First-principles data

MoRhPd2 (space group R3m) was studied in DFT-r2SCAN, where its intraband plasma frequency equals 6.59 eV, its r.m.s. Fermi speed equals 5.31 ×10⁵ m/s, its ρ$_{0}$ × λ equals 6.61 ×10⁻¹⁶ Ω m², its ω$_{p}$,min equals 4.37 eV, its maximum plasma energy ħω_p equals 7.46 eV and its ρ × λ (best axis) equals 5.13 ×10⁻¹⁶ Ω m². Within r2SCAN+U+rVV10, CsLi$_{2}$Cu$_{2}$Br$_{6}$ (space group C2/m, no. 12) is found to have an intraband plasma frequency of 1.43 eV, a r.m.s. Fermi speed of 4.33 ×10⁵ m/s, a ρ$_{0}$ × λ of 104 ×10⁻¹⁶ Ω m², an ω$_{p}$,min of 0.04 eV, a maximum plasma energy ħω_p of 2.47 eV and a ρ × λ (best axis) of 34.9 ×10⁻¹⁶ Ω m². Within DFT-r2SCAN, ordered Zr$_{2.5}$Ti$_{0.5}$Pd$_{2}$ (space group P4/mmm, no. 123) is found to have an intraband plasma frequency of 3.87 eV, a r.m.s. Fermi speed of 3.55 ×10⁵ m/s, a ρ$_{0}$ × λ of 12.6 ×10⁻¹⁶ Ω m², an ω$_{p}$,min of 2.45 eV, a maximum plasma energy ħω_p of 4.41 eV and a ρ × λ (best axis) of 9.72 ×10⁻¹⁶ Ω m². palladium(II) selenide (space group P4$_{2}$/m, no. 84) was studied in DFT-r2SCAN, where its intraband plasma frequency equals 0.52 eV, its r.m.s. Fermi speed equals 2.07 ×10⁵ m/s, its ρ$_{0}$ × λ equals 458 ×10⁻¹⁶ Ω m², its ω$_{p}$,min equals 0.51 eV, its maximum plasma energy ħω_p equals 0.53 eV and its ρ × λ (best axis) equals 412 ×10⁻¹⁶ Ω m². SmCu2Si2 (space group #139) was studied in DFT-r2SCAN, where its intraband plasma frequency equals 5.20 eV, its r.m.s. Fermi speed equals 8.40 ×10⁵ m/s, its ρ$_{0}$ × λ equals 15.6 ×10⁻¹⁶ Ω m², its ω$_{p}$,min equals 5.18 eV, its maximum plasma energy ħω_p equals 5.24 eV and its ρ × λ (best axis) equals 14.0 ×10⁻¹⁶ Ω m². C15 ZrFe$_{2}$ was studied in DFT-r2SCAN, where its intraband plasma frequency equals 3.82 eV, its r.m.s. Fermi speed equals 3.65 ×10⁵ m/s, its ρ$_{0}$ × λ equals 13.2 ×10⁻¹⁶ Ω m² and its spin polarization P of the electric current equals 17 %. Ba12RhAu6 (space group R-3) was studied in DFT-r2SCAN, where its intraband plasma frequency equals 1.47 eV, its r.m.s. Fermi speed equals 2.38 ×10⁵ m/s, its ρ$_{0}$ × λ equals 58.4 ×10⁻¹⁶ Ω m², its ω$_{p}$,min equals 1.35 eV, its maximum plasma energy ħω_p equals 1.68 eV and its ρ × λ (best axis) equals 46.7 ×10⁻¹⁶ Ω m². Within DFT-r2SCAN, HfV6P4 (space group P-6m2) is found to have an intraband plasma frequency of 2.09 eV, a r.m.s. Fermi speed of 2.10 ×10⁵ m/s, a ρ$_{0}$ × λ of 26.7 ×10⁻¹⁶ Ω m², an ω$_{p}$,min of 1.83 eV, a maximum plasma energy ħω_p of 2.53 eV and a ρ × λ (best axis) of 19.8 ×10⁻¹⁶ Ω m². Y4RuSe3 (space group Cmmm) was studied in DFT-r2SCAN, where its intraband plasma frequency equals 2.93 eV, its r.m.s. Fermi speed equals 3.91 ×10⁵ m/s, its ρ$_{0}$ × λ equals 24.1 ×10⁻¹⁶ Ω m², its ω$_{p}$,min equals 2.01 eV, its maximum plasma energy ħω_p equals 3.30 eV and its ρ × λ (best axis) equals 19.5 ×10⁻¹⁶ Ω m². Within DFT-r2SCAN, La$_{3}$Pt$_{2}$Au$_{3}$ (space group Cmcm, no. 63) is found to have an intraband plasma frequency of 2.82 eV, a r.m.s. Fermi speed of 3.92 ×10⁵ m/s, a ρ$_{0}$ × λ of 25.9 ×10⁻¹⁶ Ω m², an ω$_{p}$,min of 1.81 eV, a maximum plasma energy ħω_p of 3.53 eV and a ρ × λ (best axis) of 17.7 ×10⁻¹⁶ Ω m². Ta$_{2}$PdAl$_{3}$ (space group P6$_{3}$/mmc, no. 194) was studied in DFT-r2SCAN, where its intraband plasma frequency equals 2.96 eV, its r.m.s. Fermi speed equals 4.23 ×10⁵ m/s, its ρ$_{0}$ × λ equals 25.5 ×10⁻¹⁶ Ω m², its ω$_{p}$,min equals 2.39 eV, its maximum plasma energy ħω_p equals 3.86 eV and its ρ × λ (best axis) equals 15.9 ×10⁻¹⁶ Ω m². CoNi6Rh2 (space group C2/m) was studied in DFT-r2SCAN, where its intraband plasma frequency equals 4.60 eV, its r.m.s. Fermi speed equals 2.98 ×10⁵ m/s, its ρ$_{0}$ × λ equals 8.89 ×10⁻¹⁶ Ω m², its ω$_{p}$,min equals 3.86 eV, its maximum plasma energy ħω_p equals 5.06 eV and its ρ × λ (best axis) equals 7.92 ×10⁻¹⁶ Ω m². LaAl$_{7}$ (space group Fm$\bar{3}$m, no. 225) was studied in DFT-r2SCAN, where its intraband plasma frequency equals 6.72 eV, its r.m.s. Fermi speed equals 7.43 ×10⁵ m/s and its ρ$_{0}$ × λ equals 9.45 ×10⁻¹⁶ Ω m². Mg$_{3}$PdAu$_{2}$ (space group P4/mmm, no. 123) was studied in DFT-r2SCAN, where its intraband plasma frequency equals 7.77 eV, its r.m.s. Fermi speed equals 11.7 ×10⁵ m/s, its ρ$_{0}$ × λ equals 9.88 ×10⁻¹⁶ Ω m², its ω$_{p}$,min equals 7.35 eV, its maximum plasma energy ħω_p equals 7.97 eV and its ρ × λ (best axis) equals 9.28 ×10⁻¹⁶ Ω m². Within DFT-r2SCAN, NbRhP2 (space group Pnma) is found to have an intraband plasma frequency of 3.42 eV, a r.m.s. Fermi speed of 4.22 ×10⁵ m/s, a ρ$_{0}$ × λ of 19.4 ×10⁻¹⁶ Ω m², an ω$_{p}$,min of 2.70 eV, a maximum plasma energy ħω_p of 3.76 eV and a ρ × λ (best axis) of 15.6 ×10⁻¹⁶ Ω m². Ba5BiI5 (space group C2/m) was studied in r2SCAN+rVV10, where its intraband plasma frequency equals 2.53 eV, its r.m.s. Fermi speed equals 5.23 ×10⁵ m/s, its ρ$_{0}$ × λ equals 42.0 ×10⁻¹⁶ Ω m², its ω$_{p}$,min equals 1.99 eV, its maximum plasma energy ħω_p equals 3.00 eV and its ρ × λ (best axis) equals 30.7 ×10⁻¹⁶ Ω m². Tb$_{4}$Fe$_{3}$B$_{6}$ (space group C2/m, no. 12) was studied in DFT-r2SCAN, where its intraband plasma frequency equals 1.41 eV, its r.m.s. Fermi speed equals 1.94 ×10⁵ m/s, its ρ$_{0}$ × λ equals 50.7 ×10⁻¹⁶ Ω m², its ω$_{p}$,min equals 1.20 eV, its maximum plasma energy ħω_p equals 1.70 eV and its ρ × λ (best axis) equals 35.4 ×10⁻¹⁶ Ω m². Within DFT-r2SCAN, Ba3Ga4 (space group Immm) is found to have an intraband plasma frequency of 2.01 eV, a r.m.s. Fermi speed of 2.47 ×10⁵ m/s, a ρ$_{0}$ × λ of 32.9 ×10⁻¹⁶ Ω m², an ω$_{p}$,min of 0.83 eV, a maximum plasma energy ħω_p of 2.81 eV and a ρ × λ (best axis) of 16.4 ×10⁻¹⁶ Ω m². V$_{10}$Ga$_{6}$C (space group P$\bar{3}$1m, no. 162) was studied in DFT-r2SCAN, where its intraband plasma frequency equals 2.32 eV, its r.m.s. Fermi speed equals 2.09 ×10⁵ m/s, its ρ$_{0}$ × λ equals 20.6 ×10⁻¹⁶ Ω m², its ω$_{p}$,min equals 1.78 eV, its maximum plasma energy ħω_p equals 3.14 eV and its ρ × λ (best axis) equals 12.3 ×10⁻¹⁶ Ω m². Zr$_{3}$Ni$_{6}$As$_{5}$ (space group Pmmn, no. 59) was studied in DFT-r2SCAN, where its intraband plasma frequency equals 2.61 eV, its r.m.s. Fermi speed equals 2.82 ×10⁵ m/s, its ρ$_{0}$ × λ equals 21.9 ×10⁻¹⁶ Ω m², its ω$_{p}$,min equals 1.98 eV, its maximum plasma energy ħω_p equals 3.34 eV and its ρ × λ (best axis) equals 14.1 ×10⁻¹⁶ Ω m². Within DFT-r2SCAN, CrRhPt (space group C2/m, no. 12) is found to have an intraband plasma frequency of 4.41 eV, a r.m.s. Fermi speed of 4.10 ×10⁵ m/s, a ρ$_{0}$ × λ of 11.5 ×10⁻¹⁶ Ω m², an ω$_{p}$,min of 3.05 eV, a maximum plasma energy ħω_p of 5.05 eV and a ρ × λ (best axis) of 9.66 ×10⁻¹⁶ Ω m². Within DFT-r2SCAN, Na$_{2}$TiV$_{2}$S$_{6}$ (space group C2/m, no. 12) is found to have an intraband plasma frequency of 0.57 eV, a r.m.s. Fermi speed of 1.29 ×10⁵ m/s, a ρ$_{0}$ × λ of 244 ×10⁻¹⁶ Ω m², an ω$_{p}$,min of 0.18 eV, a maximum plasma energy ħω_p of 0.88 eV and a ρ × λ (best axis) of 113 ×10⁻¹⁶ Ω m². ordered RhIn$_{0.75}$Al$_{0.25}$ (space group P4/mmm, no. 123) was studied in DFT-r2SCAN, where its intraband plasma frequency equals 4.96 eV, its r.m.s. Fermi speed equals 7.32 ×10⁵ m/s, its ρ$_{0}$ × λ equals 16.5 ×10⁻¹⁶ Ω m², its ω$_{p}$,min equals 4.71 eV, its maximum plasma energy ħω_p equals 5.43 eV and its ρ × λ (best axis) equals 12.2 ×10⁻¹⁶ Ω m². Within DFT-r2SCAN, TiTaW6 (space group P4/mmm) is found to have an intraband plasma frequency of 6.88 eV, a r.m.s. Fermi speed of 7.58 ×10⁵ m/s, a ρ$_{0}$ × λ of 8.65 ×10⁻¹⁶ Ω m², an ω$_{p}$,min of 6.81 eV, a maximum plasma energy ħω_p of 7.01 eV and a ρ × λ (best axis) of 8.61 ×10⁻¹⁶ Ω m². Within DFT-r2SCAN, Zr$_{4}$Ti$_{3}$ (space group P6$_{3}$/m, no. 176) is found to have an intraband plasma frequency of 2.51 eV, a r.m.s. Fermi speed of 2.22 ×10⁵ m/s, a ρ$_{0}$ × λ of 18.8 ×10⁻¹⁶ Ω m², an ω$_{p}$,min of 2.14 eV, a maximum plasma energy ħω_p of 3.11 eV and a ρ × λ (best axis) of 12.6 ×10⁻¹⁶ Ω m². Within DFT-r2SCAN, ordered Cu$_{3}$In$_{0.2}$Al$_{0.8}$ (space group P4/mmm, no. 123) is found to have an intraband plasma frequency of 7.87 eV, a r.m.s. Fermi speed of 10.3 ×10⁵ m/s, a ρ$_{0}$ × λ of 8.52 ×10⁻¹⁶ Ω m², an ω$_{p}$,min of 7.16 eV, a maximum plasma energy ħω_p of 8.20 eV and a ρ × λ (best axis) of 7.96 ×10⁻¹⁶ Ω m². ScHf$_{2}$Zr$_{4}$ (space group R$\bar{3}$m, no. 166) was studied in DFT-r2SCAN, where its intraband plasma frequency equals 3.10 eV, its r.m.s. Fermi speed equals 3.11 ×10⁵ m/s, its ρ$_{0}$ × λ equals 17.9 ×10⁻¹⁶ Ω m², its ω$_{p}$,min equals 2.26 eV, its maximum plasma energy ħω_p equals 3.44 eV and its ρ × λ (best axis) equals 15.2 ×10⁻¹⁶ Ω m². Within DFT-r2SCAN, Ti2VAg (space group P4/mmm) is found to have an intraband plasma frequency of 3.80 eV, a r.m.s. Fermi speed of 3.60 ×10⁵ m/s, a ρ$_{0}$ × λ of 13.1 ×10⁻¹⁶ Ω m², an ω$_{p}$,min of 3.70 eV, a maximum plasma energy ħω_p of 4.00 eV and a ρ × λ (best axis) of 11.9 ×10⁻¹⁶ Ω m². Within DFT-r2SCAN, Nb4NiGe (space group P4/mcc) is found to have an intraband plasma frequency of 2.51 eV, a r.m.s. Fermi speed of 2.05 ×10⁵ m/s, a ρ$_{0}$ × λ of 17.4 ×10⁻¹⁶ Ω m², an ω$_{p}$,min of 2.07 eV, a maximum plasma energy ħω_p of 3.21 eV and a ρ × λ (best axis) of 11.1 ×10⁻¹⁶ Ω m². Ag$_{2}$Zn$_{8}$Al$_{3}$ (space group P2/m, no. 10) was studied in DFT-r2SCAN, where its intraband plasma frequency equals 6.36 eV, its r.m.s. Fermi speed equals 10.6 ×10⁵ m/s, its ρ$_{0}$ × λ equals 13.7 ×10⁻¹⁶ Ω m², its ω$_{p}$,min equals 5.12 eV, its maximum plasma energy ħω_p equals 7.08 eV and its ρ × λ (best axis) equals 11.4 ×10⁻¹⁶ Ω m². Within DFT-r2SCAN, Sr2Pt3Zn6 (space group P-62m) is found to have an intraband plasma frequency of 5.02 eV, a r.m.s. Fermi speed of 7.81 ×10⁵ m/s, a ρ$_{0}$ × λ of 16.0 ×10⁻¹⁶ Ω m², an ω$_{p}$,min of 4.77 eV, a maximum plasma energy ħω_p of 5.13 eV and a ρ × λ (best axis) of 15.8 ×10⁻¹⁶ Ω m². Within DFT-r2SCAN, Mg17Zn11Al (space group Cm) is found to have an intraband plasma frequency of 4.05 eV, a r.m.s. Fermi speed of 5.57 ×10⁵ m/s, a ρ$_{0}$ × λ of 18.3 ×10⁻¹⁶ Ω m², an ω$_{p}$,min of 3.98 eV, a maximum plasma energy ħω_p of 4.11 eV and a ρ × λ (best axis) of 17.7 ×10⁻¹⁶ Ω m².